| Formula | Symmetry | Case | Method | Remark | Calculated band gap [eV] | observed |
|---|---|---|---|---|---|---|
| Ge3Si3N8 | C2 | (010) biaxial strain, ε = -1% | DFT (LDA) | - | 2.89 | - |
| InI | Pm-3m | - | B3LYP | - | 2.12 | - |
| molybdenum(IV) selenide | - | two-dimensional crystal | DFT-r2SCAN | - | 1.52 | - |
| CuSnO2 | - | two-dimensional crystal, +1.5% in-plane uniaxial strain perpendicular to the shortest lattice vector | DFT (LDA) | - | 0.00 | - |
| TiRuIr2O8 | Cmm2 | +0.8% uniaxial strain along [010] | DFT-PBEsol | - | 0.00 | - |
| Al2GaInAs2Sb2 | Pm | under biaxial strain of +2.4% in the (001) plane, other dimensions fixed | HSE03 | doubtful: the step to a band edge, which was taken from another method's bands, may not hold here | 0.00 | - |
| NiTiGe | F-43m | keeping the TiNiSn lattice | PW91 | - | 0.56 | - |
| Cu3Se2 | P-42_1m | (001) biaxial strain, ε = +1% | PBE+D4 | - | 0.00 | - |
| CuNaSe | P4/nmm | [110] axis strained uniaxially by +2% | DFT-HSE06 | - | 1.25 | - |
| wurtzite cadmium(II) selenide | P6_3mc | - | HSE06@PBE | - | 1.43 | band gap = 1.74 eV (hexagonal) |
| VZrO4 | Pmc2_1 | spin-polarized, FM | DFT-PBE | - | 0.00 | - |
| HgNiF3 | Pm-3m | - | DFT-HSE06 | - | 0.00 | - |
| AlBN2 | P3m1 | under biaxial strain of -4.5% in the (0001) plane, other dimensions fixed | GW (G₀W₀@PBEsol) | - | 4.99 | - |
| Mg2PBr | P-6m2 | strained +1.5% in shear between [1-100] and [11-20] | GLLB-SC | - | 2.87 | - |
| GeSiO4 | I-4 | -3% strain along the [100] axis, no transverse cell relaxation | PBE0@PBE | - | 7.31 | - |
| Cu8PdMg3 | P-4m2 | strained +6.75% in shear between [100] and [001] | revPBE | - | 0.00 | - |